HSE06 ΔSCF on r2SCAN+rVV10 geometries gives a C atom (in C4H11N2Sb; bonded to 3 H and N; C-N 1.47 Å; one of 2 alike) of the adsorbed product of the step O-Sb(NMe2)2* + H → O-Sb(NMe2)(NMeCH2)* + H2 (earlier: Sb(NMe2)3 binds at O-H and loses NMe2 as HNMe2) on α-cristobalite SiO₂ (101) with silanol number αOH = 4.9 nm⁻² (single silanols) (at a coverage of 0.61/nm²) (remark: not checked against measurements; the product may have lower forms; less sure, as electrons probably drifted into a level that the hole pulls down) a core-level C 1s binding-energy shift (relative to C bonded to 3 H and N in gaseous Sb(NMe2)3) of 0.33 eV. PBEsol ΔSCF on r2SCAN+rVV10 geometries predicts that a C atom (bonded to 3 H and In; C-In 2.16 Å) of intact adsorbed InMe3 on clean (1̄11) face of ZrO₂ in the monoclinic phase (at a coverage of 0.75/nm²) (remark: not checked against measurements) has a core-level C 1s binding-energy shift (relative to C bonded to 3 H and In in gaseous InMe3) of -1.03 eV. r2SCAN ΔSCF on r2SCAN+rVV10 geometries predicts that a C atom (bonded to H and 2 C, and to Ru of the surface; one of 2 alike) of intact adsorbed HfCp2Me2 on bare Ru(0001) (coverage 0.99 per nm²) (remark: not checked against measurements; partly dissociated, with a bond stretched by over 18%) has a core-level C 1s binding-energy shift (relative to C bonded to H, 2 C and Hf in gaseous HfCp2Me2, after adding the adsorbate-free surface's work function) of -1.00 eV, an initial-state part of the C 1s shift (relative to C bonded to H, 2 C and Hf in gaseous HfCp2Me2, after adding the adsorbate-free surface's work function) of 1.51 eV and a final-state (screening) part of the C 1s shift (relative to C bonded to H, 2 C and Hf in gaseous HfCp2Me2, after adding the adsorbate-free surface's work function) of -2.51 eV. HSE06 ΔSCF on r2SCAN+rVV10 geometries predicts that a C atom (in C9H17N2Zr; bonded to H, 2 C and Zr; one of 5 alike) of the adsorbed product of the step N-H* + ZrCp(NMe2)3 → N-Zr(C5H5)(NMe2)2* + HNMe2 on (101̄0)-oriented AlN whose outermost Al atoms each carry one NH₂ and whose outermost N atoms each carry one H (at a coverage of 1.08/nm²) (remark: not checked against measurements; the product may have lower forms) has a core-level C 1s binding-energy shift (relative to C bonded to H, 2 C and Zr in gaseous ZrCp(NMe2)3) of -1.36 eV. HSE06 ΔSCF on r2SCAN+rVV10 geometries gives a C atom (in C5H7O2, which has no bond to the surface; bonded to O and 2 C; one of 2 alike) of reacted acetylacetone (enol) (split into C5H7O2 (with no bond to the surface) and H (on N)) on β-Si₃N₄(101̄0) slab terminated by 4.5 NH₂ and 4.5 NH per square nanometer of surface (at a coverage of 0.76/nm²) (remark: not checked against measurements; other products may be lower) a core-level C 1s binding-energy shift (relative to C bonded to O and 2 C in gaseous Hacac, C-O 1.25 Å, C-C 1.43 to 1.50 Å) of -2.08 eV. HSE06 ΔSCF on r2SCAN+rVV10 geometries predicts that a C atom (bonded to O and Co, and to O of the surface) of intact adsorbed dicobalt hexacarbonyl tert-butylacetylene on clean (1̄11) face of HfO₂ in the monoclinic phase (at a coverage of 0.76/nm²) (remark: not checked against measurements; at best metastable, as a reacted form is lower; less sure, as electrons probably drifted into a level that the hole pulls down) has a core-level C 1s binding-energy shift (relative to C bonded to O and Co in gaseous CCTBA, a mean over 6 such atoms) of -1.01 eV. HSE06 ΔSCF on r2SCAN+rVV10 geometries predicts that a C atom (bonded to 3 H and N; one of 2 alike) of intact adsorbed HNMe2 on clean a-Al₂O₃ slab (at a coverage of 0.90/nm²) (remark: not checked against measurements; one small patch, and a learned potential made the glass) has a core-level C 1s binding-energy shift (relative to C bonded to 3 H and N in gaseous HNMe2) of 0.93 eV. r2SCAN ΔSCF on r2SCAN+rVV10 geometries predicts that a C atom (bonded to H, N and C; one of 2 alike) of intact adsorbed pyridine on fluorinated wurtzite ZnO(101̄0) (F coverage 11.9 nm⁻²) (at a coverage of 0.75/nm²) (remark: not checked against measurements; the surface is metastable, as it has a lower form; a bond of the surface opens) has a core-level C 1s binding-energy shift (relative to C bonded to H, N and C in gaseous pyridine) of 1.14 eV, an initial-state part of the C 1s shift (relative to C bonded to H, N and C in gaseous pyridine) of 2.23 eV and a final-state (screening) part of the C 1s shift (relative to C bonded to H, N and C in gaseous pyridine) of -1.09 eV. r2SCAN ΔSCF on r2SCAN+rVV10 geometries gives a C atom (in C4H10GaO3; bonded to 3 H and C) of the adsorbed product of the step O-GaEt2* + O3 → O-GaEt(CH2CH2-OOOH)* (earlier: GaEt3 binds at O-H and loses Et as C2H6) on hydroxyl-terminated beta-Ga₂O₃ (010) surface carrying 5.8 OH/nm² at terminal sites and 5.8 OH/nm² at bridging sites (at a coverage of 0.73/nm²) (remark: not checked against measurements; the product may have lower forms) a core-level C 1s binding-energy shift (relative to C bonded to 3 H and C in gaseous GaEt3) of -0.73 eV, an initial-state part of the C 1s shift (relative to C bonded to 3 H and C in gaseous GaEt3) of 0.33 eV and a final-state (screening) part of the C 1s shift (relative to C bonded to 3 H and C in gaseous GaEt3) of -1.06 eV. PBEsol ΔSCF on r2SCAN geometries gives a Tc dopant on a Si site in 4H-silicon carbide (4H polytype, charge -1, on the Si site with 4 C at 1.89 to 1.90 Å, atom: C with 3 Si at 1.83 Å and 1 Tc at 2.03 Å, 2.0 Å from the defect) (remark: such values missed their lab check) a core-level C 1s binding-energy shift (relative to the same site in the perfect crystal) of -0.86 eV and a core-level C 1s binding-energy shift (relative to the mean over C's sites in the perfect crystal) of -0.89 eV. RPBE ΔSCF on r2SCAN+rVV10 geometries gives a C atom (bonded to 2 O and C, and to Co of the surface) of intact adsorbed CF3COOH on clean (0001) surface of cobalt (at a coverage of 1.19/nm²) (remark: not checked against measurements) a core-level C 1s binding-energy shift (relative to C bonded to 2 O and C in gaseous CF3COOH, after adding the adsorbate-free surface's work function) of -4.81 eV. PBEsol ΔSCF on r2SCAN+rVV10 geometries predicts that a C atom (in CH3AlCl; bonded to 3 H and Al) of reacted AlMe2Cl (split into CH3AlCl (on Cu and O) and CH3O (with O from the slab, with no bond to the surface)) on bare Cu₂O(111) surface (at a coverage of 0.81/nm²) (remark: not checked against measurements; another termination may be more stable; the surface is metastable, as it has a lower form; other products may be lower) has a core-level C 1s binding-energy shift (relative to C bonded to 3 H and Al in gaseous AlMe2Cl) of -0.88 eV.